First-principles data

low-density amorphous InGaZnO4 (4.75 g/cm³), Ga atom (bonded to 4 O at 1.81 to 1.90 Å) (the lower in coupling of 2 such), sample 6, generated by quenching, no defect introduced / LAK on r2SCAN geometries (remark: such values missed their lab check; a learned potential made the glass) / quadrupole interaction constant C_Q of the ⁷¹Ga nucleus -12.9 MHz